dried amorphous SiO₂ with 1.4 × 10¹⁴ free OH/cm² and strained, exposed surface Si, reaction HfCl4 → HfCl3* + Cl* at a full inhibitor layer of butanethiol (bound by BuSH → C4H9S* + H*; 0.7 per nm²), 1.45 nm² surface unit cell, gas-phase pressure of 10 Pa
functional: transition-state theory on ωB97M-V//r²SCAN+rVV10
remark: not checked against measurements; from a constrained structure, not a true saddle; one patch of a glass that a learned potential made; the slab has a lower form; with estimated vibrations
log10 of the surface reaction rate constant relative to the adsorbed state, k in s⁻¹, T = 250 °C: 10.7

amorphous Si3N4 with 4.3 NH2 and 4.3 NH per nm², reaction [C5HF6O2]* + Ru(tmm)(CO)3 → [C5HF6O2]Ru(tmm)(CO)2* + CO (Ru(tmm)(CO)3 = tricarbonyl(trimethylenemethane)ruthenium) at a full inhibitor layer of hexafluoroacetylacetone (enol) (bound by Hhfac + NH2* → C5HO2F6* + NH3; 1.7 per nm²), less one molecule per cell,, 1.16 nm² cell, gas at 10 Pa
functional: transition-state theory on ωB97M-V//r²SCAN+rVV10
remark: not checked against measurements; its edge-sharing tetrahedra may be unusually reactive; one patch of a glass that a learned potential made; the slab has a lower form; with estimated vibrations
log10 of the surface reaction rate constant relative to the adsorbed state, k in s⁻¹, T = 250 °C: -4.6

a-HfO₂ (6.7 OH/nm²), reaction O-H* + Hf(MeCp)2Me2 → O-Hf(MeCp)2Me* + CH4 (Hf(MeCp)2Me2 = dimethylbis(methylcyclopentadienyl)hafnium) at a full inhibitor layer of aniline (bound by aniline + OH* → C6H6N* + H2O; 4.2 per nm²), 1.19 nm² surface unit cell, gas-phase pressure of 10 Pa
functional: transition-state theory on HSE06-D3(BJ)//r²SCAN+rVV10
remark: not checked against measurements; crowded by its periodic images; from a constrained structure, not a true saddle; one patch of a glass that a learned potential made; with estimated vibrations
log10 of the surface reaction rate constant relative to the adsorbed state, k in s⁻¹, T = 250 °C: -38.4

W (110), bare, reaction Ru(EtCp)2 → Ru(EtCp)* + EtCp* (Ru(EtCp)2 = bis(ethylcyclopentadienyl)ruthenium), 1.13 nm² surface unit cell, gas-phase pressure of 10 Pa
functional: transition-state theory on optB88-vdW//r²SCAN+rVV10
remark: r2SCAN+rVV10 missed its lab check on sticking probabilities; a higher saddle may lie on the way; crowded by its periodic images; the adsorbed molecule has a nearly broken bond; with estimated vibrations
log10 of the surface reaction rate constant relative to the adsorbed state, k in s⁻¹, T = 250 °C: 6.1